Simulation summary

Task: estimate the HSE06 result for AgMgCsS2 (Cmme) (+3% biaxial strain parallel to (010)).
Answer: distance from S to its farthest first-shell neighbor 2.483 Å and perpendicular strain ε_⊥ along the (010) normal -1.702 %

Task: estimate the HSE06 result for Cu2ThK2S4 (C2/m) (under an applied pressure of 4.5 GPa).
Answer: distance from S to its farthest first-shell neighbor 2.387 Å and ΔV/V_0 -8.743 %